Simulation summary

Within r2SCAN, the (100) surface of NiCu2Si (I-4m2) (9.0 Å film) is found to have a specific surface energy of 1.71 J/m^2.
Within WC, the (11-20) surface plane of rhombohedral Al4Co3 (R3m) (film thickness 4.1 Å) (remark: doubtful: it includes the strain energy of another functional's geometry) is found to have a specific surface energy of 1.89 J/m^2.
The (001) surface plane of trirutile Bi2MgO6 (film thickness 9.8 Å) was studied in HSE06, where its specific surface energy equals 1.53 J/m^2.
Within r2SCAN, the (10-10) surface plane of hexagonal BaCu2Si (P6_3/mmc) (film thickness 10.7 Å) is found to have a specific surface energy of 1.09 J/m^2.
Within LDA (VWN), the (110) surface plane of tetragonal Cu3Pt2 (P4_2/m) (film thickness 8.2 Å) (remark: doubtful: it includes the strain energy of another functional's geometry) is found to have a specific surface energy of 2.39 J/m^2.
Within r2SCAN, the (100) surface of MgCu5 (C2/m) (7.8 Å film) is found to have a specific surface energy of 1.76 J/m^2.
The (100) surface plane of orthorhombic GeIn5 (Cmmm) (film thickness 10.6 Å) was studied in HSE03 (remark: doubtful: it includes the strain energy of another functional's geometry), where its specific surface energy equals 0.29 J/m^2.
Within r2SCAN, the (010) surface of Li2O (Pnma) (9.3 Å film) is found to have a specific surface energy of 0.93 J/m^2.